crystal  symmetry  case  method  remark  result
ZnBi₂MnO₆  R3, no. 146  Cd_Zn, sublattice concentration 1/4  r²SCAN+rVV10  -  substitutional energy 1.17 eV
CuMn₄GaSe₈  I-4m2, no. 119  neutral Ga_Mn, 28-atom cell, chemical potentials of the pure elements  PET-OMat-S (machine-learned potential)  -  defect formation energy 0.13 eV
(100) In₄SbTe₃ surface  I4/mmm, no. 139  9.2 Å thick  HSE  -  calculated band gap 0.00 eV
Sr2AlNbO6  Fm-3m  Ir substituting for Nb, 1 in 4  AM05  -  net spin magnetic moment per cell 1.999 μB; max. atomic spin moment m_s 1.026 μB
Pt₉Sn₂Bi  P4/mmm, no. 123  neutral Sn_Pt (site 3 of 4), 24-atom cell, chemical potentials of the pure elements  optPBE-vdW  doubtful: it includes the strain energy of another functional's geometry  defect formation energy 2.27 eV
(101) Ta₄NiP surface  P4/mcc, no. 124  3.8 Å thick  HSEsol  -  E_vac − E_F 4.11 eV
Hf₂TiTe₆  C2/m, no. 12  sheet, 1L  rVV10  -  calculated band gap 0.00 eV
spinel Mg₂VO₄  -  Cl_O, sublattice concentration 1/16  r²SCAN  -  DOS near E_F (about ±0.4 eV) 0.266 states/eV per atom; DOS spin polarization near E_F 99.99 %; net spin magnetic moment per cell 5 μB; max. atomic spin moment m_s 1.690 μB
(100) Pb₄S₂SeTe surface  C2/m, no. 12  7.0 Å thick  HSE06@PBE  -  electron affinity 4.62 eV
MgP₂  Pna2₁, no. 33  neutral V_P (site 2 of 2), Mg-rich case, periodic cell with 48 atoms  GGA-PBEsol  -  defect formation energy 1.72 eV
ThBrCl  P2₁/m, no. 11  -  HSE06+D3(BJ)  -  calculated band gap 0.00 eV
Ti₃VC₂P₂  P3m1, no. 156  -  HSE  -  DOS near E_F (about ±0.2 eV) 0.318 states/eV per atom
Sc3Au2Cu  P4/mmm  (101) surface, 12.6 Å film  HSE12s  -  E_vac − E_F 3.46 eV
(100) Ba₃Pd₂Ga₂ surface  Immm, no. 71  8.7 Å thick  HSE12  -  E_vac − E_F 2.57 eV
ZrAuGa  F-43m  -  HSE  -  cell parameter a 6.259 Å; density 9.698 g/cm³; average nearest-neighbour interatomic distance 2.710 Å; average nearest-neighbor distance around Ga (CN = 4) 2.710 Å
rhombohedral LN  R3c, no. 161  Er_Nb, sublattice concentration 1/8  GGA-PBEsol  -  cell parameter a 5.156 Å; lattice parameter c 13.94 Å; average nearest-neighbor distance at the 6-coordinate dopant site 2.120 Å; per-atom volume change ΔV/V_0 1.631 %